{"compound": "Cr3Fe3GaBi", "space_group": "Pm, monoclinic", "method": "PET-OMat-S (machine-learned potential)", "formation energy per atom [eV/atom]": 0.3}
{"compound": "Pb2TiSnO6", "space_group": "P4mm, tetragonal", "method": "r2SCAN", "formation energy per atom [eV/atom]": -2.1}
{"compound": "SrHg", "space_group": "Pm-3m, cubic", "method": "PET-OMAD-S (machine-learned potential)", "formation energy per atom [eV/atom]": -0.6}
{"compound": "HfSi3O8", "space_group": "C2, monoclinic", "method": "PBE", "formation energy per atom [eV/atom]": -2.7}
{"compound": "ScGe2GaTe5", "space_group": "P3m1, trigonal", "method": "PBEsol", "remark": "doubtful: it includes the strain energy of another functional's geometry", "formation energy per atom [eV/atom]": -0.4}
{"compound": "CdAs", "space_group": "F-43m, cubic", "method": "PET-MAD-S 1.6 (machine-learned potential)", "formation energy per atom [eV/atom]": 0.1}
{"compound": "Mg10GaAs", "space_group": "Amm2, orthorhombic", "method": "SevenNet-l3i5 (machine-learned potential)", "remark": "doubtful: it relaxed to a cell whose proportions differ from the given one's by over 8%", "formation energy per atom [eV/atom]": 0.0}
{"compound": "Y2GaAlN4", "space_group": "Imma, orthorhombic", "system": "ordering with Imma symmetry, 62% of pairs unlike", "method": "LDA", "formation energy per atom [eV/atom]": -1.3}
{"compound": "InBiGaAlSb4", "space_group": "Ama2, orthorhombic", "method": "r2SCAN", "formation energy per atom [eV/atom]": 0.0}
{"compound": "TiTaNbN3", "space_group": "Imm2, orthorhombic", "method": "PBEsol", "formation energy per atom [eV/atom]": -1.4}
{"compound": "Li4Zr2SiGeO10", "space_group": "P-4m2", "method": "PBEsol", "formation energy per atom [eV/atom]": -2.6}
{"compound": "La2RuAlO6", "space_group": "R-3, rhombohedral", "method": "PBE", "formation energy per atom [eV/atom]": -2.7}
{"compound": "Fe7Ru", "space_group": "Im-3m, cubic", "method": "PBEsol", "formation energy per atom [eV/atom]": 0.1}
{"compound": "Zn2CrAs2O9", "space_group": "P1, triclinic", "method": "PBE+U", "formation energy per atom [eV/atom]": -1.7}
{"compound": "GeAsSe", "system": "two-dimensional structure", "method": "r2SCAN", "formation energy per atom [eV/atom]": -0.2}
{"compound": "Na2Mg2CSe", "space_group": "Pmm2, orthorhombic", "method": "PW91", "formation energy per atom [eV/atom]": -0.1}
{"compound": "Nb6BiSb", "space_group": "Pm-3", "method": "PBEsol", "formation energy per atom [eV/atom]": -0.2}
{"compound": "Fe6ZnSi", "space_group": "P2/m", "method": "LDA", "formation energy per atom [eV/atom]": 0.0}
{"compound": "Sn2PtTe3S2Se", "space_group": "P3m1, trigonal", "method": "LDA", "remark": "doubtful: it includes the strain energy of another functional's geometry", "formation energy per atom [eV/atom]": -0.3}
{"compound": "NaRhGe3", "space_group": "I4mm, tetragonal", "method": "PET-OMat-S (machine-learned potential)", "formation energy per atom [eV/atom]": -0.2}
{"compound": "Cd3STe2", "space_group": "I4/mmm, tetragonal", "method": "MACE-MPA-0 (machine-learned potential)", "formation energy per atom [eV/atom]": -0.3}
{"compound": "WMoTe4", "space_group": "Pm, monoclinic", "method": "SevenNet-l3i5 (machine-learned potential)", "remark": "doubtful: it includes the strain energy of another functional's geometry", "formation energy per atom [eV/atom]": -0.2}
{"compound": "TiNbO4", "space_group": "P-4m2, tetragonal", "method": "PBEsol", "formation energy per atom [eV/atom]": -2.8}
{"compound": "In2ScAlO6", "space_group": "P4/mmm", "method": "PBE", "formation energy per atom [eV/atom]": -1.8}
{"compound": "CaIn2", "space_group": "P63/mmc, hexagonal", "method": "rSCAN", "formation energy per atom [eV/atom]": -0.6}
{"compound": "ScMnC2", "space_group": "R-3m", "method": "PBEsol", "formation energy per atom [eV/atom]": -0.2}
{"compound": "GaSc3N4", "space_group": "P-6m2, hexagonal", "method": "PET-MAD-S 1.6+D3(BJ) (machine-learned potential)", "formation energy per atom [eV/atom]": -1.7}
{"compound": "FePtNi2", "space_group": "R-3m, rhombohedral", "method": "r2SCAN+rVV10", "remark": "doubtful: it includes the strain energy of another functional's geometry", "formation energy per atom [eV/atom]": 0.0}
{"compound": "ScLuAl2O6", "space_group": "P-3m1", "method": "SevenNet-l3i5 (machine-learned potential)", "formation energy per atom [eV/atom]": -3.3}
{"compound": "NiCo2Si6", "space_group": "P-3m1", "method": "MACE-MPA-0 (machine-learned potential)", "formation energy per atom [eV/atom]": -0.5}
{"compound": "Cs2Pb2BrCl5", "space_group": "I4/mmm, tetragonal", "method": "r2SCAN", "formation energy per atom [eV/atom]": -1.7}
{"compound": "Mo3RuPt2Si3", "space_group": "P3m1", "method": "PBE", "formation energy per atom [eV/atom]": -0.1}